DFT results

crystal	symmetry	case	theory	remark	result
monoclinic HfO2	#14	Sc atom occupying a Hf lattice site adjacent to a Mg atom occupying a Hf lattice site (Sc_Hf–Mg_Hf), charge 0, spin 1/2, about C1 symmetry, nucleus: Mg with 7 O at 2.00 to 2.44 Å, part of the defect, 2.44 Å from the atom with the most spin	DD-PBE0 on HSE06 geometries	the sign means little, as η is near 1	magnesium-25 quadrupole coupling constant eQV_zz/h 3.79 MHz
Si(100)-(2×1), with one H on each dimer atom, after adding 5.1 HCl per nm²	-	one impact of a neutral 25 eV Ar atom, impinging along the normal, aimed 0.1 Å from the highest Si, with the line 1.65 Å from an Cl atom 1.1 Å over the top and 0.10 Å from an Si atom in the top level, surface at 0 K	r2SCAN+rVV10 on r2SCAN geometries	not checked against measurements; one trajectory, not a mean	ΔE from the pre-impact slab and free projectile to the relaxed slab and everything that left it, at rest 5.82 eV
H-terminated Si0.5Ge0.5(100)-(2×1) (one H per dimer atom)	-	surface Ge atom (bonded to H and 2 Ge, and to C of the adsorbate; 0.1 Å above the adsorbate-free surface's top heavy atom) beside reacted C2H2 (inserted into a surface Ge-Si bond), areal coverage of 0.82 per square nanometer	PBEsol ΔSCF on r2SCAN+rVV10 geometries	one random arrangement of the alloy; a 3p hole stands in for the 3d one; other products may be lower	EB(Ge 3d5/2) (adsorbate-free surface E_vac = 0, calibrated to one experimental line) 34.04 eV; Ge 3d5/2 chemical shift referenced to the substrate's own Ge 3d5/2 line 0.36 eV
hydroxylated α-Al2O3(0001), with 15.3 bridging OH per nm²	-	band of the rock of CH2 bonded to C and Si (mixed with the Si-C stretch of CH2 bonded to C and Si; the lower in wavenumber of 2 such; one mode per cell) at the reacting site after the step O-H* + Si(nPr)Cl3 → O-Si(nPr)Cl2* + HCl, 1.4 nm² cell	rev-vdW-DF2	such values missed their lab check in r2SCAN+rVV10; the product may have lower forms	vibrational frequency in the harmonic approximation 724 cm^-1
wurtzite GaN	P63mc	Be on Ga's site next to In on Ga's site, charge -1, atom: Be with 4 N at 1.78 to 1.85 Å, part of the defect	DFT (r2SCAN)	-	ground-state Bader charge of Be 1.71 e
wurtzite AlN	#186	Y atom occupying an Al lattice site (Y_Al), overall spin moment 1 μB when the defect charge is +1, 0 μB when it is 0	r2SCAN + one-dimensional multiphonon theory with HSE06 coupling	one charge would lose its carrier to a band; such values missed their lab check badly, and real capture can be far faster	direct non-radiative multiphonon capture cross-section for holes at 300 K, defect initially in charge state 0 9.5e-21 cm²
the aqueous cleavage of the Si-Cl bond of SiH(SiH3)2-Cl (a cluster model of silicon after a halogen's etch) by HF2⁻	-	3 further explicit waters, etchant at 1 mol/L, associative path	PBE0-D3(BJ)/SMD//B3LYP-D4	this method missed its lab check; rough, as its top isn't a saddle	free energy of activation ΔG_act (25 °C, max. rise from reactants or any prior minimum) 32.2 kJ mol⁻¹; log10 of the per-bond transition state theory rate in s⁻¹ at 25 °C in 1 M etchant 7.2
vacancy-compensated Y-doped Pca2₁ HfO2, Y on 6.25% of cation sites and vacancies on 1.56% of O sites	-	epitaxial constraint: polar phase (111), biaxial strain -2%, orientation of lowest energy for this phase, 1 SQS, Hf30Y2O63	r2SCAN+rVV10	-	Q_Bader(Y), mean 2.23 e; Q_Bader(Hf), mean 2.72 e; Q_Bader(O), mean -1.37 e